Computed values

Crystal	Case	Functional	Remark	Binding energy (positive if bound) relative to 2 separate atoms of interstitial H 0.4 Å into the monolayer WS2 (Fermi level at the CBM of monolayer WS2) [eV]
near-interface S vacancy complexed with 2 H atoms at a-HfO₂/monolayer WS₂	1.5 Å into the monolayer WS2 from interface 1	HSE06+D3(BJ)	one site in one model; not checked against measurements	0.55